DFT results

Task: estimate the r2SCAN+rVV10//rev-vdW-DF2 result for the reaction AlH3(N(CH3)3)* → AlH3* + N(CH3)3* on Al/Rh-terminated RhAl(110) precovered with 3.0 PF3 per nm² (1.01 nm² cell) (remark: the same calculation in rev-vdW-DF2 missed its lab check on clean surfaces' barriers; no saddle, and the path may rise further).
Answer: maximum energy along the proposed reaction path, relative to the adsorbed reactant 1.41 eV and top of the proposed energy profile, with the gas-phase reactant as the zero of energy -2.07 eV

Q: What does rev-vdW-DF2 give for the reaction IrO3* → IrO2* + O* on Ir(100) (remark: this method missed its lab check; no saddle, as the path falls straight to the products)?
A: The maximum energy along the proposed reaction path, relative to the adsorbed reactant is 0.07 eV.

Q: What does r2SCAN+rVV10//rev-vdW-DF2 give for the reaction Al(CH3CH(CH2)CH3)2Cl* → Al(CH3CH(CH2)CH3)Cl* + CH3CH(CH2)CH3* on Al-terminated D023-ZrAl3(110) (remark: the same calculation in rev-vdW-DF2 missed its lab check; no saddle, as the path falls straight to the products; the top lies below the separated reactants or products)?
A: The maximum energy along the proposed reaction path, relative to the adsorbed reactant is -0.05 eV and the top of the proposed energy profile, with the gas-phase reactant as the zero of energy is -1.82 eV.

Q: What does r2SCAN+rVV10//rev-vdW-DF2 give for scission of surface-bound SiH3SiH2SiH2 into surface-bound SiH2SiH2 and SiH3 on the Co/Si termination of CoSi2(110) (remark: the same calculation in rev-vdW-DF2 missed its lab check; a bond is so stretched that an adsorbate may be little more than its pieces; the barrier may be far too high, as the path may not begin at the reactant's lowest pose; no saddle, as the path falls straight to the products)?
A: The maximum energy along the proposed reaction path, relative to the adsorbed reactant is 0.39 eV.

Q: What does rev-vdW-DF2 give for the reaction Ru(cymene)(chd)* → Ru(cyclo[CH2CHCHCHCHCH])(cymene)* + H* on Ru(10-15) precovered with 11.8 H per nm² (1.69 nm² cell, chd: 1,3-cyclohexadiene, cymene: p-cymene) (remark: this method missed its lab check on clean surfaces' barriers; an adsorbate's ring lies on the surface, and has nearly left its metal; an adsorbed state may be short-lived; it may split as it lands; no saddle, as the path falls straight to the products)?
A: The maximum energy along the proposed reaction path, relative to the adsorbed reactant is 0.09 eV.

Q: What does optB88-vdW//rev-vdW-DF2 give for the reaction Ti(CH3NCH2)(N(CH3)2)3* → Ti(N(CH3)2)3* + CH3NCH2* on Si/Ti-terminated Ti5Si3(0001) (remark: the same calculation in rev-vdW-DF2 missed its lab check; the program warned about an electronic state; no saddle, as the path falls straight to the products)?
A: The maximum energy along the proposed reaction path, relative to the adsorbed reactant is 0.10 eV.

Task: estimate the r2SCAN+rVV10//rev-vdW-DF2 result for SiH2Cl2* → SiHCl2* + H* on Ru/Si-terminated RuSi(110) (CsCl-type) with 12.3 O per nm² already adsorbed (0.97 nm² cell) (remark: the same calculation in rev-vdW-DF2 missed its lab check on clean surfaces' barriers; the surface itself rearranges; it may split as it lands; the layer has a lower arrangement that the search missed; the search may have missed a lower arrangement of the layer; may include a further rebuilding of the surface; no saddle, and the path may rise further; the top lies below the separated reactants or products).
Answer: maximum energy along the proposed reaction path, relative to the adsorbed reactant 0.17 eV

Q: What does rev-vdW-DF2 give for the reaction Al(Me-amd)Cl2* → Al(Me-amd)Cl* + Cl* on Al/Cu-terminated θ-CuAl2(101) (Me-amd: N,N'-dimethylacetamidinate) (remark: this method missed its lab check; an earlier saddle may be higher; no saddle was found on the path)?
A: The maximum energy along the proposed reaction path, relative to the adsorbed reactant is 0.08 eV and the top of the proposed energy profile, with the gas-phase reactant as the zero of energy is -1.45 eV.

Task: estimate the optB88-vdW//rev-vdW-DF2 result for cleavage of AlClI2* into AlI2* and Cl* on CoAl(110) with Al/Co termination and 6.6 preadsorbed Cl per nm² (0.91 nm² cell) (remark: the same calculation in rev-vdW-DF2 missed its lab check on clean surfaces' barriers; the layer rearranges into a higher form than its reference, and a lower one may exist; the program warned about an electronic state; no saddle was found on the path).
Answer: maximum energy along the proposed reaction path, relative to the adsorbed reactant 0.64 eV

Task: estimate the optB88-vdW//rev-vdW-DF2 result for the reaction Hf(HN(CH3)2)(N(CH3)2)(NH2)(Cp)* → Hf(N(CH3)2)(NH2)(Cp)* + HN(CH3)2* on Hf/N-terminated HfN(100) (remark: the same calculation in rev-vdW-DF2 missed its lab check; the barrier may be far too high, as the path may not begin at the reactant's lowest pose; no saddle, as the path falls straight to the products).
Answer: maximum energy along the proposed reaction path, relative to the adsorbed reactant 0.50 eV

Q: What does rev-vdW-DF2 give for the reaction Ni(CH2CHCH2)2* → Ni(CH2CHCH2)* + CH2CHCH2* on Ni-terminated δ-Ni2Si(100) (axes b < a < c) precovered with 22.9 Ni per nm² (1.05 nm² cell) (remark: this method missed its lab check on clean surfaces' barriers; close to its periodic image, so may depend on the cell's size; an adsorbed state may be short-lived; no saddle, as the path falls straight to the products)?
A: The maximum energy along the proposed reaction path, relative to the adsorbed reactant is 0.13 eV.

Task: estimate the RPBE//rev-vdW-DF2 result for the reaction Al(CH3)2Cl* → Al(CH3)2* + Cl* on Al-terminated RuAl(100) precovered with 3.1 (Cp) per nm² (1.61 nm² cell) (remark: the barrier may be far too high, as the top wasn't joined to the reactant; no saddle, as the path falls straight to the products).
Answer: maximum energy along the proposed reaction path, relative to the adsorbed reactant 1.55 eV

Task: estimate the r2SCAN+rVV10//rev-vdW-DF2 result for the reaction Ti(N(CH3)2)3(Cp)* → Ti(CH3NCH2)(N(CH3)2)2(Cp)* + H* on Si-terminated C54-TiSi2(111) precovered with 13.2 H per nm² (1.82 nm² cell) (remark: the same calculation in rev-vdW-DF2 missed its lab check on clean surfaces' barriers; the surface itself rearranges; the layer rearranges into a lower form than its reference; the layer has a lower arrangement that the search missed; counts from the reactant's rearranged layer; the top may be too high, as its layer is in a higher form than the reactant's; the search may have missed a lower arrangement of the layer; may include a further rebuilding of the surface; no saddle, and the path may rise further).
Answer: maximum energy along the proposed reaction path, relative to the adsorbed reactant 1.13 eV

Q: What does optB88-vdW//rev-vdW-DF2 give for the elementary step Si3H8* → SiH3SiH2* + SiH3* over the Si termination of Mo3Si(110) in the presence of preadsorbed oxygen (17.0 atoms/nm²) (1.35 nm² cell) (remark: the same calculation in rev-vdW-DF2 missed its lab check on clean surfaces' barriers; the surface itself rearranges; the layer rearranges into a lower form than its reference; an adsorbed state may be short-lived; it may split as it lands; the layer has a lower arrangement that the search missed; the program warned about an electronic state; counts from the reactant's rearranged layer; the top may be too high, as its layer is in a higher form than the reactant's; the search may have missed a lower arrangement of the layer; may include a further rebuilding of the surface; no saddle, and the path may rise further)?
A: The maximum energy along the proposed reaction path, relative to the adsorbed reactant is 3.03 eV.

Task: estimate the RPBE//rev-vdW-DF2 result for the reaction Al(CH3CH(CH2)CH3)(EtCp)* → Al(CH3CH(CH2)CH3)* + (EtCp)* on Al-terminated NiAl(100) (remark: an adsorbate's ring lies on the surface, and has nearly left its metal; no saddle, as the path falls straight to the products).
Answer: maximum energy along the proposed reaction path, relative to the adsorbed reactant 0.04 eV

Task: estimate the rev-vdW-DF2 result for Pt(CH3)(ads) → Pt(ads) + CH3(ads) on Pt(111) (remark: this method missed its lab check; the barrier may be far too high, as the top wasn't joined to the reactant; no saddle, as the path falls straight to the products).
Answer: maximum energy along the proposed reaction path, relative to the adsorbed reactant 0.64 eV

Task: estimate the r2SCAN+rVV10//rev-vdW-DF2 result for the reaction Al(C2H5)3* → Al(C2H5)2* + C2H5* on Al-terminated Al3Ta(110) precovered with 5.0 C2H5 per nm² (1.4 nm² cell) (remark: the same calculation in rev-vdW-DF2 missed its lab check on clean surfaces' barriers; it may split as it lands; the layer rearranges into a higher form than its reference, and a lower one may exist; no saddle, and the path may rise further).
Answer: maximum energy along the proposed reaction path, relative to the adsorbed reactant 1.58 eV

Q: What does rev-vdW-DF2 give for the elementary step Ta(CH3)3Cl2* → Ta(CH3)2Cl2* + CH3* over the Si termination of TaSi2(10-12) covered by an additional 11.8 Si atoms per nm² (1.53 nm² cell) (remark: this method missed its lab check on clean surfaces' barriers; the surface itself rearranges; no saddle, as the path falls straight to the products; further bonds break past the saddle)?
A: The maximum energy along the proposed reaction path, relative to the adsorbed reactant is 0.01 eV and the top of the proposed energy profile, with the gas-phase reactant as the zero of energy is -0.73 eV.

Task: estimate the optB88-vdW//rev-vdW-DF2 result for the Si2Cl6* → SiCl2SiCl3* + Cl* step on Si-terminated NbSi2(10-12) at a CH3 precoverage of 6.5 nm⁻² (1.53 nm² cell) (remark: the same calculation in rev-vdW-DF2 missed its lab check on clean surfaces' barriers; the surface itself rearranges; the layer rearranges into a higher form than its reference, and a lower one may exist; may include a further rebuilding of the surface; no saddle, and the path may rise further).
Answer: maximum energy along the proposed reaction path, relative to the adsorbed reactant 1.61 eV

Task: estimate the r2SCAN+rVV10//rev-vdW-DF2 result for Ni(CH2CHCH2)2* ⟶ Ni(CH2CHCH2)* + CH2CHCH2* on Ni/Si-terminated NiSi(111) with a N(CH3)2 areal density of 2.6 per nm² (1.16 nm² cell) (remark: the same calculation in rev-vdW-DF2 missed its lab check on clean surfaces' barriers; the layer rearranges into a higher form than its reference, and a lower one may exist; no saddle was found on the path).
Answer: maximum energy along the proposed reaction path, relative to the adsorbed reactant 0.34 eV